DFT results

Compound, Symmetry, Case, Functional, Remark, Result
Ge₂Pb₅C, "Pmm2, no. 25", -, SOGGA, -, volume per atom 25.4 A^3/atom
Pt₁₀SiGe, "P-1, no. 2", -, r2SCAN+rVV10, doubtful: it includes the strain energy of another functional's geometry, enthalpy of formation -0.21 eV atom⁻¹
CdMgSrN₂, "I4mm, no. 107", -, PBEsol, -, enthalpy of formation -0.23 eV atom⁻¹
Ir₆WTa, "P4/mmm, no. 123", -, HSE06, -, DOS near EF (about ±0.2 eV) 0.317 states/eV per atom
In₂AsPSe₈, "P1, no. 1", -, r2SCAN+D3(BJ), doubtful, "average high-frequency dielectric constant 6.844; n_avg (long-wavelength limit, mean over directions) 2.616"
TiNbCoSi2, I-4m2, at 7.5 GPa, PBEsol, without LO-TO splitting, highest Γ-point phonon frequency 591 cm^-1
Sc3C2, P-3m1, -, OFR2, -, DOS near EF (about ±0.2 eV) 0.461 states/eV per atom
NiTeSe, "Pmn2₁, no. 31", -, r2SCAN+SOC, -, volume per atom 20.3 A^3/atom
PtHfSr₂O₆, "C2/m, no. 12", -1.5% isotropic strain within the (001) plane, r2SCAN, -, calculated energy band gap 2.22 eV
PtNO₂F₆, "Cmmm, no. 65", -, HSE06+D3(BJ), doubtful: it relaxed to a cell whose proportions differ from the given one's by over 8%, volume per atom 13.9 A^3/atom
K₄H₄TeSSe₂, "Cm, no. 8", -, r2SCAN+D3(BJ)-ATM+SOC, -, electron effective mass m* 0.46 m₀
SnNiCuSc, "F-43m, no. 216", -, r2SCAN, -, electrical resistivity at 300 K 26.6 μΩ·cm